When (1-ethyl-1,4-cyclohexadiene)(ethylbenzene)ruthenium adsorbed on a full inhibitor layer of (dimethylamino)trimethylsilane (bound by SiMe3(NMe2) + H* → SiC3H9* + C2H7N; 0.7 per nm²) on methyl-terminated amorphous SiO2 with residual OH (2.8 Si-CH3 and 1.4 OH per nm²), a model of SiOCH (supercell area of 1.45 nm²) is calculated with transition-state theory on optB88-vdW//r2SCAN+rVV10 (remark: not checked against measurements; crowded by its periodic images; one patch of a glass that a learned potential made; the slab may have a lower form; with estimated vibrations), the Arrhenius activation energy of molecular desorption at 250 °C is 0.99 eV, the log10(k_des/s⁻¹) for molecular desorption at 150 °C is 7.3, the log10(k_des/s⁻¹) for molecular desorption at 250 °C is 9.5 and the log10(k_des/s⁻¹) for molecular desorption at 350 °C is 11.1.